{"formula": "α-cristobalite SiO2(101) with 4.9 single silanols per nm²", "case": "etch step (*NH)3SiF + HF(g) + HF(g) → (*NH)2SiF2 + *NH2 + HF(g) (HF breaking the Si-N back bond, with a second HF as the proton's relay; NH in place of three of the site's O neighbours), 1.63 nm² cell", "xc": "RPBE//r2SCAN+rVV10", "remark": "r2SCAN+rVV10 missed its lab check on barriers; a higher saddle may lie on the way; the saddle covers only a later part of the step; the saddle covers only part of the step", "transition-state energy relative to the adsorbed products [eV]": 0.08}